Computed values

compound & case & functional & remark & reaction energy (from the separated reactants to the product) [eV] \\
\hline
Si0.5Ge0.5(100)-(2×1), with one F on each dimer atom & etch step F2(g) → F (on a further Ge) + F (on the site's own Ge), with none of the surface's bonds parted, though Si-Ge is stretched to 2.9 Å (the first reaction of F2 near the Ge-Si dimer bond of (*Ge)2(*SiF)GeF), 1.22 nm² cell & HSE06-D3(BJ)//r2SCAN+rVV10 & not checked against measurements; a structure isn't fully relaxed; its electronic state is in doubt; one random arrangement of the alloy & -3.52 \\